Computed values

SnPb$_{3}$Te$_{4}$ (Pm-3m) was studied in r²SCAN + spin-orbit coupling (remark: The undoped crystal's own electrons and holes change the coefficient by 10 μV/K or more up to 10¹⁹ per cm³ at 300 K, up to 10²⁰ at 600 K and up to 10²⁰ at 900 K, and the second set's often at heavier doping and lower temperature too. Those values, of which some even have their sign reversed, hang on the overlap, and on giving electrons and holes the same relaxation time. r2SCAN can close a real gap. HSE06 gives these bands no gap), where its intrinsic Seebeck coefficient at room temperature with DOS scattering equals -35 μV K⁻¹, its intrinsic Seebeck coefficient at 600 K with DOS scattering equals -22 μV K⁻¹ and its intrinsic Seebeck coefficient at 900 K with DOS scattering equals -24 μV K⁻¹. ordered Hg$_{0.125}$Cd$_{0.875}$Te (F-43m) was studied in r²SCAN+rVV10 and r²SCAN, where its second-order elastic constant C$_{11}$ equals 53.4 GPa, its second-order elastic constant C$_{12}$ equals 37.7 GPa and its second-order elastic constant C$_{44}$ equals 19.4 GPa. VFe$_{3}$Zn$_{2}$O$_{8}$ (C2/m) was studied in r²SCAN+U and HSE06, where its highest LO frequency of the IR-active modes equals 668 cm⁻¹. Within r²SCAN + spin-orbit coupling, SrMg5Bi4 (P-3m1) (remark: The undoped crystal's own electrons and holes change the coefficient by 10 μV/K or more up to 10¹⁹ per cm³ at 300 K, up to 10²⁰ at 600 K and up to 10²⁰ at 900 K, and the second set's often at heavier doping and lower temperature too. Those values, of which some even have their sign reversed, hang on the gap, and on giving electrons and holes the same relaxation time. r2SCAN usually makes a gap too narrow. HSE06 gives these bands no gap) is found to have a thermopower S (undoped, T = 300 K) of -71 μV K⁻¹, a thermopower S (undoped, T = 600 K) of -88 μV K⁻¹ and a thermopower S (undoped, T = 900 K) of -82 μV K⁻¹. Within r2SCAN, discandium carbide (P-3m1) (for T = 300 K) is found to have a cutoff frequency for 50% of the phonon heat transport of 107 cm⁻¹ and a cutoff frequency for 90% of the phonon heat transport of 187 cm⁻¹. Within r²SCAN+U, Ba2FeGe2O7 (P-421m) is found to have a net spin moment of 0.0 μB/atom. PtBi$_{2}$CaO$_{6}$ (R3) was studied in r2SCAN, where its optical dielectric constant equals 6.20, its lattice contribution to the static dielectric constant equals 45.9, its refractive index n equals 2.49, its Δn equals 0.053, its reflectance R (hν < E$_{g}$) equals 0.182 and its electronic polarizability equals 21.5 Å³ per formula unit. Within r²SCAN + spin-orbit coupling, conduction-band electrons in ZnNdAsO (P4/nmm) is found to have a maximum power factor divided by relaxation time at room temperature with a Seebeck coefficient magnitude of at least 100 μV/K of 2.8 ×10¹⁰ W/(m K² s) and a maximum power factor divided by relaxation time at 600 K with a Seebeck coefficient magnitude of at least 100 μV/K of 14 ×10¹⁰ W/(m K² s).